Calculated properties

With r2SCAN ΔSCF on r2SCAN+rVV10 geometries, we obtain for a surface W atom (bonded to 10 W, and to C of the adsorbate; level with the adsorbate-free surface's top heavy atom; one of 2 alike) beside reacted Mo(CO)6 (split into C5MoO5 (on W) and CO (on W)) on bare W(110) (coverage 0.88 per nm²) (remark: its lab check passed, but had no case like this; other products may be lower) a BE(W 4f7/2) relative to the Fermi edge with single-line experimental calibration of 31.13 eV, a W 4f7/2 BE shift from the substrate signal of -0.26 eV, an initial-state term of ΔE_B(W 4f7/2) relative to the substrate line of -0.08 eV and a W 4f7/2 XPS shift due to final-state effects, measured from the substrate's own peak of -0.18 eV.